Relaxed structures from a DFT study of a regular As-As bond near the interface of Al2O3 on As-terminated GaAs(001)

They can include metastable forms and reference structures, such as a clean host or a free molecule. Learned potentials proposed many of the starting structures, and made any amorphous part.

A periodic cell (Al56As56Ga48H4O78, charge -1, net moment 1 μB), relaxed in r2SCAN:
242
Lattice="11.3358 0 0 0 11.3358 0 -0.0883 -0.3394 31.3893" pbc="T T T"
As 3.718 3.53 0.24
As 10.148 3.96 0.17
As 1.562 6.863 0.252
As 7.471 7.273 0.329
As 0.871 0.338 0.388
As 7.02 0.853 0.354
H 11.227 5.042 0.357
As 3.997 9.199 0.632
As 10.348 9.977 0.589
H 5.959 11.111 0.567
Ga 8.474 5.354 1.531
Ga 5.564 2.518 1.561
Ga 11.302 2.406 1.686
Ga 2.783 5.289 1.667
Ga 0.126 8.036 1.791
Ga 5.753 8.107 1.855
Ga 2.724 10.813 1.881
Ga 8.521 11.063 1.936
As 7.058 3.9 3.011
As 4.196 1.061 3.096
As 1.391 3.844 3.132
As 9.886 6.681 3.113
As 4.271 6.628 3.171
As 9.938 1.131 3.285
As 7.106 9.573 3.274
As 1.37 9.46 3.355
Ga 11.292 5.253 4.544
Ga 2.814 2.455 4.559
Ga 8.437 2.551 4.568
Ga 5.675 5.246 4.56
Ga 2.873 8.037 4.63
Ga 8.51 8.099 4.603
Ga 5.62 11.009 4.574
Ga 11.31 10.961 4.675
As 1.417 1.055 6.037
As 7.049 1.083 5.997
As 4.238 3.857 6.002
As 9.873 3.904 6.029
As 1.393 6.648 6.006
As 7.069 6.686 6.009
As 9.886 9.531 6.05
As 4.24 9.55 6.011
Ga 5.639 2.469 7.434
Ga 11.303 2.461 7.425
Ga 2.816 5.265 7.434
Ga -0.004 8.103 7.415
Ga 5.659 8.135 7.414
Ga 2.822 10.956 7.445
Ga 8.456 10.975 7.423
Ga 8.474 5.308 7.456
As 4.227 6.725 8.839
As 1.392 9.525 8.845
As 9.885 1.046 8.853
As 4.238 1.052 8.864
As 1.384 3.865 8.865
As 7.048 3.885 8.863
As 9.902 6.725 8.858
As 7.058 9.553 8.86
Ga 2.811 2.459 10.282
Ga 8.467 2.47 10.273
Ga 5.646 5.327 10.266
Ga 11.298 5.293 10.269
Ga 2.808 8.128 10.276
Ga 8.482 8.136 10.274
Ga 11.296 10.93 10.255
Ga 5.661 10.99 10.28
As 1.383 1.009 11.66
As 7.087 1.054 11.727
As 4.226 3.926 11.683
As 9.836 3.925 11.694
As 1.383 6.694 11.694
As 7.076 6.719 11.713
As 9.867 9.545 11.719
As 4.226 9.579 11.673
Ga 11.245 2.429 12.993
Ga 5.687 2.551 13.081
Ga 2.795 5.299 13.143
Ga 11.261 8.07 13.096
Ga 5.675 8.198 13.063
Ga 2.824 10.98 13.121
Ga 8.444 5.314 13.221
Ga 8.487 10.968 13.194
As 1.341 3.758 14.42
As 9.941 1.083 14.533
As 4.253 1.173 14.459
As 4.277 6.802 14.492
As 1.369 9.483 14.459
As 7.025 9.533 14.601
As 7.026 3.88 14.668
As 9.9 6.715 14.653
Ga 11.213 5.022 15.904
Ga 2.82 8.17 15.919
Ga 0.099 10.971 15.9
Ga 5.651 11.13 15.896
Ga 2.793 2.486 15.959
Ga 5.478 5.301 16.011
Ga 8.518 2.424 16.073
Ga 8.529 8.216 16.106
As 1.915 6.045 17.006
As 9.56 10.142 17.137
As 3.688 10.208 17.157
As 1.842 0.621 17.385
As 3.696 4.319 17.421
As 7.02 1.026 17.543
As 10.092 3.591 17.509
As 7.035 6.694 17.488
H 5.924 2.115 17.709
H 1.435 6.264 18.427
Al 8.662 5.213 18.603
Al 10.01 9.87 19.412
Al 4.225 10.318 19.505
O 9.713 6.123 19.686
Al 6.366 7.437 19.69
O 10.868 8.355 19.953
O 5.059 8.792 20.006
O 5.293 0.34 20.119
O 8.385 10.172 20.127
O 8.149 4.362 20.187
O 2.202 7.525 20.211
O 2.56 10.345 20.194
Al 7.243 0.161 20.305
O 2.714 2.004 20.319
Al 1.455 0.596 20.434
O 5.075 6.311 20.355
Al 1.163 9.099 20.388
O 0.043 10.679 20.404
O 5.446 3.3 20.493
O 8.211 1.64 20.595
Al 4.429 1.84 20.639
O 0.235 1.988 20.624
O 0.326 4.654 20.642
Al 3.914 7.61 20.671
O 2.814 4.701 20.785
Al 1.529 5.935 20.776
O 7.719 7.774 20.768
Al 7.204 3.108 20.886
Al 9.86 4.779 20.935
Al 9.567 7.441 20.905
Al 1.514 3.297 20.962
Al 4.565 4.791 21.153
Al 9.956 1.684 21.301
Al 7.848 9.249 21.859
O 9.656 3.289 22.088
O 9.581 8.921 22.147
O 7.194 10.938 22.144
O 9.706 6.086 22.167
O 1.037 9.073 22.163
O 1.738 0.636 22.309
O 4.414 1.678 22.411
O 3.737 7.786 22.4
Al 10.909 10.141 22.398
O 10.107 0.416 22.499
O 1.32 6.391 22.499
O 6.965 2.888 22.672
O 4.81 4.91 22.832
O 1.478 3.465 22.899
Al 3.358 0.373 23.029
Al 2.058 7.937 23.012
O 4.173 10.272 22.983
O 6.68 8.538 23.172
Al 4.933 8.81 23.265
Al 8.558 3.066 23.459
Al 1.351 1.83 23.61
Al 5.53 2.332 23.601
Al 1.309 5.091 23.707
Al 7.562 0.176 23.784
Al 9.515 5.96 23.889
O 11.22 10.368 24.184
O 8.636 1.545 24.261
O 8.491 4.53 24.381
O 6.075 0.833 24.504
O 2.754 1.133 24.513
O 8.742 7.408 24.474
Al 10.068 0.428 24.578
O -0.037 1.836 24.635
Al 4.603 5.1 24.562
O 11.079 5.397 24.623
O 2.721 5.629 24.62
O 8.684 10.407 24.607
O 2.062 8.525 24.657
Al 6.73 7.684 24.842
O 4.949 3.329 24.878
O 4.918 8.241 24.932
O 6.297 5.963 25.065
Al 9.111 8.877 25.393
Al 0.78 9.543 25.398
Al 3.483 8.992 25.82
Al 7.505 4.925 25.852
O 4.261 10.569 26.033
Al 5.655 0.284 26.174
Al 2.874 0.555 26.212
O 7.553 8.541 26.291
O 10.734 8.757 26.286
Al -0.015 2.002 26.438
Al 10.804 5.155 26.444
Al 2.727 6.004 26.418
O 1.894 10.39 26.384
O 10.301 0.523 26.491
O 4.159 5.016 26.452
O 8.992 5.649 26.63
Al 4.741 3.369 26.688
O 1.728 1.919 26.795
O 4.481 1.511 26.861
O 10.587 3.505 26.939
O 6.57 3.817 26.926
O 3.136 7.669 26.943
O 1.101 5.618 26.952
O 6.964 0.007 27.195
Al 7.682 8.47 28.037
Al 11.106 8.699 28.114
Al 10.325 0.319 28.265
O 3.7 3.168 28.397
Al 8.827 5.691 28.42
Al 1.801 2.434 28.532
O 7.424 6.774 28.5
O 11.184 1.81 28.641
O 9.402 8.633 28.619
O 0.192 10.361 28.635
Al 6.804 3.605 28.711
O 10.538 5.53 28.706
O 1.021 7.623 28.668
Al 2.952 7.727 28.746
Al 4.431 1.423 28.826
O 8.489 4.026 28.895
Al 1.038 5.761 28.895
Al 6.926 0.164 28.954
O 6.178 2.007 29.012
Al 10.544 3.566 28.95
O 2.911 5.887 28.961
O 2.635 0.923 29.051
O 1.05 3.92 29.115
O 5.096 -0.2 29.219
O 8.868 0.035 29.169
O 4.849 7.83 29.192
O 2.909 9.49 29.189
O 5.649 4.897 29.322
O 7.136 9.536 29.343
Al 1.736 10.772 29.515
Al 3.904 4.511 29.603
Al 6.076 6.605 29.714
Al 4.639 9.54 29.838
Al 8.831 9.764 30.007

A periodic cell (Al56As56Ga48H4O78, charge -1, net moment 1 μB), relaxed in HSE06:
242
Lattice="11.3358 0 0 0 11.3358 0 -0.0883 -0.3394 31.3893" pbc="T T T"
As 9.652 3.441 0.026
As 1.091 6.51 0.245
As 3.647 3.525 0.259
As 7.534 7.257 0.297
As 1.084 0.494 0.408
H 0.036 5.453 0.523
As 10.289 10.07 0.487
As 4.921 10.153 0.72
As 6.596 0.592 0.903
Ga 8.584 5.251 1.374
Ga 11.255 2.487 1.552
Ga 5.413 2.678 1.736
Ga 2.716 5.288 1.669
Ga 11.316 8.135 1.713
Ga 5.923 8.167 1.86
Ga 2.864 11.068 1.87
Ga 8.598 10.911 2.029
As 7.102 3.961 3.002
As 4.248 6.746 3.038
As 1.341 3.853 3.134
As 9.864 6.683 3.083
As 9.968 1.157 3.242
As 1.47 9.5 3.175
As 4.203 1.178 3.307
As 7.161 9.537 3.438
Ga 5.669 5.33 4.478
Ga 11.292 5.304 4.53
Ga 8.458 2.553 4.552
Ga 2.863 8.092 4.583
Ga 0.036 10.972 4.575
Ga 2.741 2.547 4.666
Ga 8.577 8.041 4.689
Ga 5.652 11.034 4.672
As 7.097 1.119 6.033
As 9.88 3.929 6.017
As 4.25 3.956 5.995
As 1.414 6.69 5.988
As 7.05 6.687 6.034
As 4.227 9.562 6.028
As 9.969 9.554 6.03
As 1.392 1.054 6.059
Ga 5.649 2.525 7.422
Ga 11.29 2.482 7.431
Ga 2.83 5.327 7.446
Ga 0.037 8.131 7.425
Ga 5.661 8.157 7.432
Ga 8.517 10.988 7.42
Ga 8.473 5.305 7.464
Ga 2.823 10.98 7.465
As 9.916 6.744 8.847
As 4.254 1.09 8.854
As 9.901 1.066 8.882
As 1.397 3.891 8.854
As 7.057 3.9 8.888
As 4.238 6.758 8.873
As 1.412 9.545 8.878
As 7.087 9.576 8.851
Ga 2.823 2.487 10.281
Ga 8.474 2.481 10.298
Ga -0.028 5.311 10.267
Ga 5.659 5.348 10.286
Ga 2.824 8.155 10.312
Ga 8.501 8.151 10.273
Ga -0.022 10.951 10.28
Ga 5.684 11.019 10.27
As 1.405 1.034 11.673
As 7.097 1.064 11.748
As 4.239 3.94 11.696
As 9.852 3.945 11.708
As 1.393 6.704 11.709
As 7.1 6.737 11.723
As 4.252 9.612 11.684
As 9.878 9.559 11.729
Ga 11.261 2.446 13.008
Ga 5.697 2.564 13.098
Ga 11.268 8.082 13.107
Ga 5.699 8.22 13.068
Ga 2.844 11.006 13.137
Ga 2.811 5.31 13.158
Ga 8.458 5.328 13.238
Ga 8.5 10.976 13.213
As 1.361 3.771 14.438
As 9.959 1.09 14.549
As 4.268 1.188 14.489
As 4.304 6.814 14.492
As 1.387 9.494 14.46
As 7.041 9.541 14.623
As 7.045 3.886 14.687
As 9.909 6.732 14.675
Ga 11.228 5.039 15.91
Ga 2.84 8.175 15.908
Ga 0.115 10.971 15.912
Ga 5.666 11.133 15.916
Ga 2.8 2.494 15.987
Ga 5.497 5.312 16.02
Ga 8.54 2.429 16.095
Ga 8.54 8.229 16.137
As 1.938 6.063 16.995
As 3.692 10.207 17.158
As 9.558 10.173 17.157
As 1.863 0.607 17.4
As 3.7 4.352 17.429
As 10.131 3.595 17.517
As 7.05 6.684 17.519
As 7.038 1.025 17.563
H 5.941 2.112 17.731
H 1.487 6.335 18.412
Al 8.698 5.206 18.607
Al 10.018 9.843 19.429
Al 4.217 10.26 19.512
O 9.727 6.11 19.716
Al 6.372 7.39 19.736
O 10.876 8.332 19.967
O 5.038 8.723 20.018
O 5.288 0.287 20.103
O 8.386 10.131 20.126
O 8.178 4.333 20.165
O 2.549 10.3 20.188
Al 7.256 0.129 20.294
O 2.707 1.981 20.288
O 2.207 7.478 20.259
Al 1.461 0.564 20.444
O 5.465 3.244 20.437
Al 1.163 9.069 20.415
O 0.046 10.65 20.429
O 5.102 6.256 20.466
O 8.243 1.601 20.577
Al 4.425 1.792 20.592
O 0.242 1.957 20.628
O 0.343 4.625 20.65
Al 3.917 7.552 20.722
Al 7.235 3.068 20.83
O 2.827 4.67 20.834
Al 1.537 5.898 20.828
O 7.723 7.745 20.802
Al 9.873 4.759 20.948
Al 9.573 7.421 20.936
Al 1.515 3.257 20.978
Al 4.578 4.693 21.151
Al 9.969 1.658 21.309
Al 7.852 9.24 21.869
O 9.676 3.267 22.082
O 7.195 10.922 22.123
O 9.724 6.058 22.194
O 9.585 8.904 22.151
O 1.037 9.045 22.187
O 1.757 0.622 22.308
O 4.381 1.707 22.36
Al 10.91 10.119 22.409
O 10.13 0.399 22.512
O 1.315 6.361 22.539
O 3.744 7.728 22.453
O 6.998 2.911 22.603
O 1.455 3.438 22.92
O 4.84 4.534 22.863
O 4.132 10.254 22.936
Al 3.392 0.398 23.042
Al 2.054 7.911 23.039
O 6.658 8.53 23.169
Al 4.918 8.822 23.28
Al 8.554 3.063 23.434
Al 5.437 2.612 23.454
Al 1.323 1.792 23.608
Al 1.294 5.056 23.74
Al 7.505 0.226 23.756
Al 9.527 5.937 23.924
O 8.626 1.547 24.24
O 11.181 10.319 24.209
O 6.002 0.942 24.358
O 8.474 4.516 24.371
O 2.73 1.132 24.513
O 8.746 7.403 24.46
Al 10.03 0.403 24.571
O -0.054 1.783 24.647
Al 4.591 5.062 24.6
O 2.751 5.605 24.604
O 8.64 10.413 24.567
O 11.085 5.371 24.673
O 2.04 8.489 24.686
Al 6.723 7.677 24.821
O 4.91 8.258 24.946
O 4.943 3.328 24.951
O 6.274 5.946 25.016
Al 9.106 8.891 25.356
Al 0.759 9.519 25.426
Al 7.486 4.908 25.84
Al 3.462 9.019 25.823
O 4.236 10.609 25.949
Al 5.594 0.379 25.994
Al 2.843 0.557 26.21
O 7.552 8.521 26.256
O 10.712 8.753 26.314
Al -0.048 1.968 26.444
Al 2.732 6.034 26.404
O 1.909 10.348 26.395
O 10.28 0.489 26.524
O 4.156 5.05 26.48
Al 10.813 5.127 26.525
O 8.973 5.629 26.603
Al 4.729 3.396 26.73
O 4.454 1.531 26.825
O 1.693 1.89 26.805
O 6.975 0.07 26.91
O 6.553 3.837 26.948
O 10.587 3.466 26.97
O 1.138 5.609 26.966
O 3.159 7.69 26.972
Al 7.685 8.388 27.981
Al 11.09 8.688 28.152
Al 10.305 0.28 28.307
O 3.754 3.163 28.407
Al 8.818 5.662 28.384
O 7.396 6.725 28.475
Al 6.929 0.139 28.625
Al 1.726 2.362 28.553
O 10.543 5.523 28.62
O 9.366 8.6 28.615
Al 4.445 1.409 28.735
O 11.19 1.758 28.684
Al 6.808 3.577 28.723
O 1.033 7.625 28.69
O 0.2 10.339 28.692
Al 2.958 7.717 28.771
O 8.472 4.032 28.875
Al 1.042 5.742 28.918
O 5.138 -0.221 28.987
O 2.673 0.886 28.989
O 6.233 1.939 28.966
O 8.758 -0.027 29.106
Al 10.534 3.527 29.059
O 1.05 3.888 29.128
O 2.905 5.897 29.055
O 7.026 9.508 29.187
O 4.828 7.773 29.292
O 5.653 4.851 29.367
O 2.965 9.436 29.375
Al 3.902 4.493 29.628
Al 1.78 10.762 29.576
Al 6.089 6.554 29.744
Al 4.805 9.541 29.716
Al 8.7 9.682 30.004
H 6.889 0.444 30.84

A periodic cell (Al56As56Ga48H4O78, charge -2), relaxed in HSE06:
242
Lattice="11.3358 0 0 0 11.3358 0 -0.0883 -0.3394 31.3893" pbc="T T T"
As 1.749 1.189 0.041
As 9.636 3.415 0.026
As 1.079 6.532 0.243
As 7.52 7.224 0.28
As 3.825 3.767 0.384
As 10.306 10.181 0.425
H 0.054 5.462 0.57
As 4.952 10.165 0.719
As 6.619 0.619 0.889
Ga 0 2.412 1.428
Ga 8.618 5.261 1.369
Ga 11.247 8.234 1.607
Ga 2.74 5.421 1.725
Ga 2.907 11.23 1.722
Ga 5.511 2.731 1.774
Ga 5.954 8.194 1.858
Ga 8.625 10.913 1.986
As 7.167 4.022 3.041
As 1.477 9.632 3.028
As 1.341 3.892 3.085
As 9.896 6.735 3.057
As 4.272 6.845 3.082
As 10.001 1.188 3.184
As 4.24 1.23 3.288
As 7.185 9.576 3.429
Ga 8.541 2.603 4.535
Ga -0.008 5.357 4.491
Ga 5.694 5.391 4.481
Ga 2.865 8.253 4.517
Ga 0.068 11.027 4.516
Ga 2.758 2.612 4.617
Ga 5.682 11.09 4.649
Ga 8.608 8.083 4.666
As 1.445 6.784 5.931
As 1.418 1.108 6.026
As 7.141 1.173 6.005
As 4.27 4.003 5.976
As 9.929 3.992 6.012
As 7.081 6.743 6.032
As 4.247 9.642 6.019
As 10.006 9.607 5.999
Ga -0.009 2.532 7.41
Ga 5.68 2.571 7.392
Ga 2.851 5.403 7.396
Ga 0.061 8.182 7.396
Ga 5.677 8.214 7.409
Ga 2.842 11.049 7.448
Ga 8.549 11.035 7.389
Ga 8.502 5.352 7.45
As 4.28 1.147 8.841
As 1.429 3.954 8.827
As 9.944 6.794 8.833
As 7.112 9.628 8.831
As 9.929 1.114 8.863
As 7.08 3.945 8.874
As 4.259 6.809 8.856
As 1.434 9.596 8.861
Ga -0.005 5.354 10.248
Ga 2.847 2.546 10.26
Ga 8.496 2.521 10.279
Ga 5.677 5.392 10.267
Ga 2.841 8.201 10.293
Ga 8.521 8.197 10.251
Ga -0.003 10.995 10.262
Ga 5.705 11.065 10.25
As 1.426 1.082 11.653
As 7.118 1.103 11.737
As 4.261 3.985 11.689
As 9.873 3.985 11.694
As 1.413 6.746 11.698
As 7.12 6.78 11.707
As 9.896 9.6 11.718
As 4.274 9.654 11.671
Ga 11.275 2.48 12.996
Ga 5.714 2.598 13.087
Ga 2.826 5.35 13.148
Ga 11.281 8.118 13.096
Ga 5.716 8.257 13.055
Ga 2.858 11.047 13.118
Ga 8.473 5.364 13.223
Ga 8.515 11.008 13.203
As 1.374 3.806 14.429
As 1.4 9.532 14.447
As 9.973 1.12 14.543
As 4.283 1.22 14.478
As 4.323 6.849 14.483
As 7.055 9.573 14.621
As 7.06 3.92 14.676
As 9.919 6.767 14.668
Ga 5.674 -0.172 15.912
Ga 11.234 5.068 15.904
Ga 2.854 8.209 15.893
Ga 0.131 11.004 15.91
Ga 2.81 2.52 15.975
Ga 5.509 5.34 16.012
Ga 8.544 2.451 16.087
Ga 8.551 8.259 16.14
As 1.948 6.097 16.979
As 3.699 10.233 17.16
As 9.581 10.196 17.168
As 1.878 0.639 17.394
As 3.708 4.383 17.419
As 10.141 3.611 17.507
As 7.063 6.692 17.525
As 7.037 1.053 17.562
H 5.941 2.142 17.719
H 1.511 6.382 18.394
Al 8.691 5.188 18.62
Al 9.996 9.831 19.447
Al 4.191 10.244 19.527
O 9.717 6.078 19.741
Al 6.343 7.368 19.739
O 10.843 8.313 19.973
O 5.004 8.698 20.02
O 5.274 0.262 20.128
O 8.356 10.102 20.128
O 8.162 4.299 20.171
O 2.521 10.271 20.208
Al 7.234 0.099 20.331
O 2.683 1.936 20.341
O 2.172 7.438 20.28
Al 1.131 9.037 20.435
Al 1.443 0.529 20.536
O 5.439 3.206 20.466
O 5.07 6.231 20.458
O 0.027 10.623 20.463
O 8.222 1.57 20.598
Al 4.4 1.753 20.645
O 0.223 1.92 20.677
O 0.322 4.584 20.692
Al 3.887 7.525 20.731
Al 7.215 3.038 20.846
O 7.693 7.713 20.812
O 2.804 4.627 20.855
Al 1.516 5.854 20.866
Al 1.494 3.216 21.041
Al 9.852 4.728 20.976
Al 9.548 7.394 20.952
Al 4.557 4.67 21.165
Al 9.946 1.624 21.345
Al 7.818 9.195 21.893
O 9.646 3.236 22.104
O 7.173 10.882 22.142
O 9.699 6.031 22.212
O 9.552 8.868 22.161
O 1.001 9.003 22.204
O 1.738 0.599 22.388
O 4.347 1.67 22.41
Al 10.874 10.083 22.438
O 10.082 0.353 22.53
O 3.716 7.705 22.461
O 6.979 2.869 22.619
O 1.3 6.318 22.572
O 4.825 4.55 22.867
O 1.449 3.4 22.979
O 4.107 10.229 22.958
Al 3.367 0.366 23.141
Al 2.028 7.875 23.058
O 6.62 8.495 23.181
Al 4.882 8.794 23.303
Al 5.441 2.538 23.483
Al 8.533 3.025 23.463
Al 1.323 1.761 23.717
Al 7.489 0.176 23.781
Al 1.28 5.024 23.791
Al 9.503 5.909 23.946
O 11.15 10.282 24.226
O 8.591 1.506 24.265
O 5.974 0.88 24.37
O 8.444 4.489 24.378
O 8.706 7.372 24.462
Al 10.005 0.367 24.616
O 2.706 1.059 24.624
Al 4.572 5.033 24.603
O 2.746 5.571 24.638
O 8.614 10.365 24.585
O 11.229 1.76 24.678
O 11.057 5.343 24.694
O 2.01 8.445 24.699
Al 6.68 7.652 24.844
O 4.947 3.306 24.939
O 6.239 5.923 25.04
O 4.878 8.251 24.969
Al 9.07 8.843 25.381
Al 0.719 9.461 25.437
Al 7.468 4.889 25.849
Al 3.411 8.999 25.866
Al 5.564 0.324 26.013
O 4.195 10.576 26.063
O 7.516 8.479 26.275
O 10.673 8.687 26.317
Al 2.775 0.52 26.417
O 1.863 10.268 26.416
O 10.249 0.438 26.531
Al 11.236 1.952 26.498
O 4.139 4.973 26.515
Al 2.723 5.97 26.452
Al 10.781 5.1 26.558
O 8.944 5.622 26.604
Al 4.758 3.347 26.714
O 4.505 1.542 26.823
O 1.643 1.981 26.776
O 6.954 -0.001 26.911
O 6.565 3.781 26.93
O 10.497 3.444 26.988
O 1.117 5.551 26.968
O 3.152 7.632 26.982
Al 7.65 8.33 28
Al 11.059 8.611 28.16
Al 10.283 0.208 28.316
Al 8.797 5.639 28.392
O 2.686 0.654 28.531
O 3.671 3.046 28.519
O 7.356 6.668 28.476
Al 6.929 0.081 28.63
O 11.16 1.7 28.641
Al 1.749 2.308 28.576
O 10.523 5.516 28.599
O 9.335 8.519 28.621
Al 4.454 1.333 28.691
Al 6.814 3.523 28.71
O 1.023 7.57 28.687
O 0.168 10.262 28.675
Al 2.951 7.655 28.78
O 6.236 1.89 28.948
O 8.462 4.006 28.874
Al 1.019 5.686 28.93
O 5.147 -0.27 29.015
O 2.887 5.83 29.021
O 8.732 -0.101 29.097
Al 10.503 3.471 29.052
O 1.005 3.836 29.124
O 7.002 9.443 29.214
O 5.638 4.784 29.297
O 4.816 7.703 29.308
O 2.974 9.36 29.375
Al 1.776 10.686 29.499
Al 3.899 4.457 29.638
Al 4.813 9.477 29.726
Al 6.061 6.473 29.758
Al 8.686 9.601 30.031
H 6.91 0.468 30.827
